r2SCAN + spin-orbit coupling predicts that CB electrons in Cu₂SiS₃ [Cmc2₁, no. 36] has a Seebeck coefficient at 900 K (doping 1e+18 per cm³) of -703 μV/K, a Seebeck coefficient at 900 K (doping 1e+19 per cm³) of -506 μV/K, a Seebeck coefficient at 900 K (doping 1e+20 per cm³) of -310 μV/K and a Seebeck coefficient at 900 K (doping 1e+21 per cm³) of -134 μV/K.